When the neutral Se vacancy (next to 4 Hg) in Hg3Zn3S4Se2 (Cm, No. 8) (calculated in a cell of 36 atoms) is calculated with HISS+SOC, the calculated largest gap near EF is 2.327 eV and the calculated HOMO-LUMO gap is 2.327 eV.
We ran r2SCAN meta-GGA on the neutral In vacancy (site 1 of 2) in ordered In1.5Ga0.5NAs (Amm2, No. 38) (calculated in a cell of 32 atoms) and found that its largest atomic shift in the host crystal is 0.553 angstrom.
We ran DFT (PBEsol) on Sc2InN (Cmcm) (remark: without LO-TO splitting) and found that its highest Γ-point phonon frequency is 478 1/cm.
When TiNb2Mo (F-43m) is calculated with HSE06 hybrid DFT (remark: doubtful: it includes the strain energy of another functional's geometry), the enthalpy of formation is 0.03 eV/atom.